First-principles data

HSE06 gives TiSi3C4 in Cm an electron band mass of 0.51 m_e.

PET-MAD-S 1.6 (machine-learned potential) predicts that InAlSb2 in P3m1 (+3% biaxial strain in the (11-20) plane) has an atomic volume of 33.4 A^3/atom.

HSE06 predicts that orthorhombic InSc₂Li in Cmcm has a B0 of 58 GPa.

r2SCAN predicts that monoclinic VRbOBr₂Cl₂ in C2 has an atomic volume of 28.4 A^3/atom.